When Li₂CeSnS₄ (P2/m, No. 10) is calculated with r2SCAN meta-GGA, the density of states at the Fermi energy including spin-orbit interaction is 0.76 per eV per atom.
When V₂Os₃Si₂ (R3m, No. 160) is calculated with r2SCAN meta-GGA, the density of states at the Fermi energy including spin-orbit interaction is 0.06 per eV per atom and the E_coh with spin-orbit coupling is 6.42 eV per atom.
We ran r2SCAN meta-GGA on ZrNiPt₆ (C2/m, No. 12) and found that its density of states at the Fermi energy including spin-orbit interaction is 0.84 per eV per atom and its E_coh with spin-orbit coupling is 5.64 eV per atom.
We ran r2SCAN meta-GGA on WFe₂Rh₅ (I4/mmm, No. 139) and found that its density of states at the Fermi energy including spin-orbit interaction is 0.56 per eV per atom and its E_coh with spin-orbit coupling is 5.57 eV per atom.
We ran r2SCAN meta-GGA on TlSr4Al2O9 (I4/mmm) and found that its density of states at the Fermi energy including spin-orbit interaction is 0.23 per eV per atom.
When Hf6AuSn2 (P-62m) is calculated with r2SCAN meta-GGA, the density of states at the Fermi energy including spin-orbit interaction is 0.61 per eV per atom.
When Sc₃Zr₃PdTe₂ (P6̄2m, No. 189) is calculated with r2SCAN meta-GGA, the density of states at the Fermi energy including spin-orbit interaction is 0.95 per eV per atom.
When YCu₂Au₄Al (R3̄m, No. 166) is calculated with r2SCAN meta-GGA, the density of states at the Fermi energy including spin-orbit interaction is 0.36 per eV per atom.
When BiIn2Te3 (Immm) is calculated with r2SCAN+rVV10, the density of states at the Fermi energy including spin-orbit interaction is 0.48 per eV per atom.
When Ba₂RhPt₃As₄ (P4̄m2, No. 115) is calculated with r2SCAN meta-GGA, the density of states at the Fermi energy including spin-orbit interaction is 0.54 per eV per atom.
When Y₂Pt₄CuGe₃ (P4̄m2, No. 115) is calculated with r2SCAN meta-GGA, the density of states at the Fermi energy including spin-orbit interaction is 0.48 per eV per atom.
We ran r2SCAN+rVV10 on PtV₂Te₆ (C2/m, No. 12) and found that its density of states at the Fermi energy including spin-orbit interaction is 0.59 per eV per atom.